First-principles data

clean (110) facet of W, triethylaluminium adsorbed on a full inhibitor layer of (dimethylamino)trimethylsilane (bound by SiMe3(NMe2) → SiC5H14N* + ½ H2; 2.0 per nm²), 1.48 nm² supercell by r2SCAN+rVV10 -> closest Al···C contact, Al of the molecule to C of an inhibitor 2.64 Å, vertical position of the precursor's Al atom relative to the topmost non-hydrogen atom of the unperturbed layer, positive above 2.1 Å, net Bader charge on the adsorbed molecule -0.02 e